β-Ga2O3, interstitial nitrogen (N_i), neutral spin-1/2 center, direction-averaged
functional: HSE06 (partly with r2SCAN force constants) + T-matrix and Boltzmann transport
remark: the same calculation in r2SCAN missed its lab check; leaves out scattering by the defect's spin or reorientation
lattice contribution to the thermal conductivity at 300 K with 1 × 10¹⁷ defects per cm³: 16.2 W/m·K
phonon thermal conductivity at 300 K and a defect density of 1 × 10¹⁸ cm⁻³: 16.2 W/m·K
κ_lat(300 K) at a defect concentration of 1×10¹⁹ cm⁻³: 16.0 W/m·K
lattice thermal conductivity at 300 K for a defect concentration of 1 × 10²⁰ cm⁻³: 14.6 W/m·K
kL (300 K, defect conc. 1e21 cm⁻³): 9.55 W/m·K

4H-SiC (space group P63mc), tungsten incorporated on the carbon sublattice (W_C), 4H crystal, +2 charged defects at 1E20 cm^-3, W relaxes away from the C h-site, interstitial-like with an adjacent vacancy, no scattering by free electrons or holes, direction-averaged
functional: PBEsol (partly with r2SCAN force constants) + T-matrix and Boltzmann transport
remark: the same calculation in r2SCAN missed its lab check on dopants that give free carriers; the defect's scattering is probably a little low; from a small supercell, whose images affect the defect strongly
kL (T = 300 K, boundary scattering length 20 nm): 19.1 W/m·K
kL (T = 300 K, boundary scattering length 100 nm): 31.8 W/m·K
kL (T = 300 K, boundary scattering length 1000 nm): 42.0 W/m·K